Simulation summary

Q: What does r²SCAN give for monoclinic Ag2PdF5 in No. 15?
A: The bulk modulus is 60 GPa.

Task: estimate the r²SCAN result for tetragonal Th2Tl in No. 140.
Answer: bulk modulus 71 GPa

Q: What does r²SCAN give for orthorhombic Hf2RhIr in No. 63?
A: The bulk modulus is 200 GPa.

Task: estimate the r2SCAN+rVV10 result for monoclinic AgBO2 in No. 15.
Answer: bulk modulus 94 GPa